DFT results

We ran r²SCAN on CsPbPO4 (Pnma) and found that its volume is 18 Å³/atom.

When ZrGeO3 (R-3) is calculated with rev-vdW-DF2, the formation energy is -2.5 eV/atom.

We ran r2SCAN+rVV10 on K2TlAsS3 (P213) and found that its density is 3.85 g/cm³, its energy above competing phases is 18 meV/atom and its cohesive energy is 3.22 eV/atom.

When Fe3GeTe2 (iron germanium telluride) (P63/mmc) is calculated with GGA-PBE, the volume is 20 Å³/atom.

When CrB-type ZrNi is calculated with r²SCAN, the density is 7.52 g/cm³, the energy above competing phases is -68 meV/atom, the cohesive energy is 5.63 eV/atom and the states at Fermi level is 0.49 per eV per atom. Experiment gives it a cohesive energy of 5.88 eV per atom (B33 (CrB type)).

We ran r2SCAN+rVV10 on Cs2TlYBr6 (Fm-3m) and found that its net magnetic moment is 0.0 μB/atom.

When Na2TiTaS4 (P2/m) is calculated with r²SCAN, the density is 4.60 g/cm³, the energy above competing phases is 88 meV/atom, the cohesive energy is 4.72 eV/atom and the states at Fermi level is 0.30 per eV per atom.

We ran GGA-PBEsol on NaBO2 (R-3c) (remark: without LO-TO splitting) and found that its highest zone-center phonon frequency is 1547 cm-1.